Computed values

Crystal & Symmetry & System & measured & Functional & Remark & Result \\
\hline
LaPtGa$_{2}$ (0 0 1) & Cmcm & 8.6 Å thick film & - & r2SCAN & - & density of electronic states g(E) within roughly 0.2 eV on either side of the Fermi level 0.895 states/eV per atom \\
Ca3Cu4Ga4 & I-43m & (100) surface, 11.2 Å film & - & vdW-DF3-opt1 & doubtful: it includes the strain energy of another functional's geometry & surface energy 1.3 J m-2 \\
MoCrC$_{2}$ & P$\bar{3}$m1 & Ni$_{\mathrm{Cr}}$ center (site 1 of 2), 1 of 8 replaced & - & r2SCAN+rVV10 & - & density of electronic states g(E) within roughly 0.4 eV on either side of the Fermi level 0.492 states/eV per atom \\
PtAgBi6 & R-3 & - & - & r2SCAN+SOC & doubtful & density of electronic states g(E) within roughly 0.4 eV on either side of the Fermi level 0.515 states/eV per atom \\
MgCd3Zn2O6 & Pm & Sb substituting for Mg, 1 in 4 & - & r2SCAN & - & unit-cell parameter a 5.935 Å; b lattice parameter 3.397 Å; c-axis length 8.407 Å; ⟨d⟩ from the doped site to its 4 NNs 2.126 Å; per-atom volume change ΔV/V$_{0}$ 1.545 % \\
SrAg$_{2}$GaGe & I4mm & neutral V$_{\mathrm{Ag}}$ center, 25-site supercell & - & HSE06 & - & density of electronic states g(E) within roughly 0.4 eV on either side of the Fermi level 0.349 states/eV per atom \\
CaPdAlSi$_{2}$ (1 0 0) & I$\bar{4}$m2 & 6.1 Å thick film & - & LDA & - & WF 4.4 eV \\
ZrSnSSe$_{3}$ & Pmn2$_{1}$ & ultrathin sheet, layer count 1 & - & TASK & - & theoretical minimum direct energy gap 1.267 eV \\
Ti$_{2}$Ta & P2$_{1}$/m & Hf$_{\mathrm{Ti}}$ center (site 1 of 8), 1 of 32 replaced & - & r2SCAN+SOC & doubtful: it includes the strain energy of another functional's geometry & energy of substitution 0.0 eV \\
MgSiO3 post-perovskite & Cmcm & Se substituting for Si, 8.33% Se & undoped MgSiO3 (enstatite, Pbca): band gap 8.8 eV (300 K, normal-incidence specular reflectance) & DD-r2SCANH & - & theoretical largest energy gap near the Fermi level 5.658 eV; theoretical E$_{gap}$ (HOMO-LUMO) 5.658 eV \\
Ti$_{2}$WTa$_{2}$C$_{5}$ & R3m & neutral V$_{\mathrm{C}}$ center (next to 3 Ti and 3 W), 40-site supercell & - & r2SCAN+rVV10+SOC & - & density of electronic states g(E) within roughly 0.4 eV on either side of the Fermi level 0.319 states/eV per atom \\
ZrRh3B & Pm-3m & Au substituting for Rh, 1 in 24 & - & HSE06 & doubtful: it includes the strain energy of another functional's geometry & energy of substitution 3.2 eV \\